Calculated properties

r²SCAN gives HgBiO₂ [P2₁/m] (remark: doubtful: it includes the strain energy of another functional's geometry) an E − E(P63/mmc) of -198.1 meV per atom.
GFN1-xTB (tight binding) gives C [R-3m] (started as R-3m (form 2)) an E − E(P63/mmc) of 3.43 meV per atom.